Simulation summary

Q: What does PET-OMAD-S+D3(BJ) (machine-learned potential) give for ordered LiGa$_{0.5}$Al$_{0.5}$Se$_{2}$ (I$\bar{4}$2m) (remark: without LO-TO splitting)?
A: The highest zone-center phonon frequency is 414 cm-1.

Task: estimate the r²SCAN result for CaMnCr4Se8 (F-43m) (remark: without LO-TO splitting).
Answer: highest zone-center phonon frequency 285 cm-1

Q: What does HSE give for YTaAs (I4/mmm) (ε$_{biax}$ = +0.75% in the (001) plane) (remark: without LO-TO splitting)?
A: The highest zone-center phonon frequency is 219 cm-1.

Task: estimate the GGA-PBEsol result for In3Ga2AsSb4 (R3m) (remark: without LO-TO splitting).
Answer: highest zone-center phonon frequency 236 cm-1

Task: estimate the MACE-MPA-0 (machine-learned potential) result for TaMo7 (Im-3m) (remark: without LO-TO splitting).
Answer: highest zone-center phonon frequency 237 cm-1

Q: What does r²SCAN give for Mg6Hf2ZrIn3 (C2/m) (remark: without LO-TO splitting)?
A: The highest zone-center phonon frequency is 293 cm-1.

Q: What does GGA-PBEsol give for Ag2Sn3 (P-3m1) (remark: without LO-TO splitting)?
A: The highest zone-center phonon frequency is 132 cm-1.

Q: What does MACE-MPA-0 (machine-learned potential) give for BaCa$_{2}$O$_{3}$ (Immm) (in the unit cell of BaSr$_{2}$O$_{3}$) (remark: without LO-TO splitting)?
A: The highest zone-center phonon frequency is 312 cm-1.